{"compound": "RbLa2AuS4", "space_group": "Cmcm", "method": "r2SCAN+rVV10", "atomic volume [Å³ per atom]": 26.9}
{"compound": "Tl2Pu2HfSe6", "space_group": "C2/m", "method": "r2SCAN+rVV10", "atomic volume [Å³ per atom]": 30.3}
{"compound": "Fe6Rh5Pt", "space_group": "P2/m", "method": "DFT-r2SCAN", "atomic volume [Å³ per atom]": 13.5}
{"compound": "Au2Ga2Al", "space_group": "P63/mmc", "method": "DFT-r2SCAN", "atomic volume [Å³ per atom]": 18.5}
{"compound": "Ba3YMo2O9", "space_group": "C2/m", "method": "r2SCAN+U", "atomic volume [Å³ per atom]": 14.9}
{"compound": "Fe2Ni3", "space_group": "Fdd2", "method": "DFT-r2SCAN", "atomic volume [Å³ per atom]": 11.2}
{"compound": "Ra3HfSn2O9", "space_group": "P-3m1", "method": "DFT-r2SCAN", "atomic volume [Å³ per atom]": 14.7}
{"compound": "La4RuGa3", "space_group": "Pmm2", "method": "DFT-r2SCAN", "atomic volume [Å³ per atom]": 26.6}
{"compound": "La4Cu3Al", "space_group": "Pmm2", "method": "DFT-r2SCAN", "atomic volume [Å³ per atom]": 26.0}
{"compound": "V12Si3As", "space_group": "Pmmm", "method": "DFT-r2SCAN", "atomic volume [Å³ per atom]": 12.9}
{"compound": "Co3Si", "space_group": "Pmmn", "method": "DFT-r2SCAN", "atomic volume [Å³ per atom]": 10.6}
{"compound": "LiSrLaO3", "space_group": "Pnma", "method": "DFT-r2SCAN", "atomic volume [Å³ per atom]": 13.8}